Calculated properties

At the BLYP level, a neutral vacancy on the tungsten sublattice (V_W) in Ta3W2Fe (P4/mmm) (24-site supercell) shows a density of states within about 0.4 eV of the Fermi energy of 0.777 states/eV per atom, a spin polarization near EF of 10.80 %, a cell spin magnetic moment of 2.831 μ_B and a largest on-site spin moment of 1.182 μ_B.

According to DFT-HSE06, a silicon dopant on a gallium site (Si_Ga) in a sheet of Mn2Ga2Se5 (25% Si substitution) (remark: not the ground state) has a density of states within about 0.4 eV of the Fermi energy of 0.097 states/eV per atom, a spin polarization near EF of -20.53 %, a cell spin magnetic moment of 19.77 μ_B and a largest on-site spin moment of 4.622 μ_B.

According to HSE06+D3(BJ), a neutral vacancy on the sulfur sublattice (V_S) (site 2 of 8) in ordered ZrW0.5Mo0.5S4 (Pm) (24-site supercell) has a density of states within about 0.4 eV of the Fermi energy of 0.269 states/eV per atom.

According to DFT-PBEsol, a lithium dopant on a gallium site (Li_Ga) in Mn2CoGa (F-43m) (substitution level 1/8) (remark: doubtful) has a density of states within about 0.4 eV of the Fermi energy of 0.642 states/eV per atom, a spin polarization near EF of 59.75 %, a cell spin magnetic moment of 14.46 μ_B and a largest on-site spin moment of 2.792 μ_B.

At the vdW-DF2 level, Au7Bi (Fm-3m) shows a density of states within about 0.4 eV of the Fermi energy of 0.316 states/eV per atom.

At the DFT-r2SCAN level, a neutral vacancy on the ruthenium sublattice (V_Ru) (8-fold site) in Mo2Ru4CuAl (R-3m) (32-site supercell) shows a density of states within about 0.4 eV of the Fermi energy of 0.377 states/eV per atom.

According to DFT-r2SCAN, a neutral Al vacancy in CaCu2AlS4 (I-42m) (32-atom cell) has a density of states within about 0.4 eV of the Fermi energy of 0.464 states/eV per atom.

According to DFT-HSE06, Ta6VC7 (R-3m) has a density of states within about 0.4 eV of the Fermi energy of 0.287 states/eV per atom.